DFT results

Calculations on Mg on Ga's site next to Mg on Ga's site in wurtzite GaN [P63mc] (charge -1, spin 1/2, about Cs symmetry, nucleus: Ga with 4 N at 1.93 to 1.95 Å, 1.93 Å from the atom with the most spin, mean of 2 alike) with r2SCAN on HSE06 geometries yield a nuclear quadrupole coupling constant (NQCC) of gallium-69 of 5.74 MHz and a Voronoi spin population of the atom of -0.007 electrons.